## clean GaAs(110) surface, S atom (in SH; bonded to H, and to Ga of the surface) of the adsorbed product of the step H2S → SH* + H* (H2S dissociates at a bond to H), coverage = 0.74/nm2
PBEsol ΔSCF on r²SCAN+rVV10 geometries results
remark: its lab check passed, but had no case like this; the product may have lower forms
binding energy Eb of the sulfur 2p3/2 level with respect to the vacuum level of the surface without adsorbates (calibrated to one measured line): 166.38 eV

## hydroxylated anatase TiO2 (001) facet with 4.7 singly coordinated OH groups per nm², S atom (in CH3O3S; bonded to 3 O and C) of the adsorbed product of the step OH* + MeSO3H → O3SMe* + H2O, coverage = 0.78/nm2
HSE06 ΔSCF on r²SCAN+rVV10 geometries results
remark: its lab check passed, but had no case like this; the real surface's full reconstruction is left out; the product may have lower forms
binding energy Eb of the sulfur 2p3/2 level with respect to the vacuum level of the surface without adsorbates (calibrated to one measured line): 174.38 eV